First-principles data

Task: estimate the r2SCAN meta-GGA result for SbSe3Y (space group Pnma).
Answer: net moment 0.0 μB per atom

Task: estimate the HSEsol result for Be7HgSb16Sn8 (space group I-4).
Answer: net moment 0.0 μB per atom

Experimentally, InSc3 (P63/mmc) has a saturation moment per atom of 0.038 μB (approximate).
Q: What does r2SCAN meta-GGA give for D019 InSc3?
A: The net moment is 0.5 μB per atom.

Q: What does r2SCAN meta-GGA give for Ba8Pt5 (space group R-3m)?
A: The net moment is 0.0 μB per atom.

Q: What does r²SCAN+rVV10 give for Rh3Sc2Sn (space group P-3m1)?
A: The net moment is 0.0 μB per atom.

Q: What does r2SCAN meta-GGA give for BNiRh2Y (space group P4/mmm)?
A: The net moment is 0.0 μB per atom.

Task: estimate the r2SCAN meta-GGA result for Hf3Rh4 (space group R-3).
Answer: net moment 0.0 μB per atom

Task: estimate the HSE06 hybrid DFT result for Eu2Ga3Mg (space group Cm) (remark: the magnetic order is undecided).
Answer: net moment 0.0 μB per atom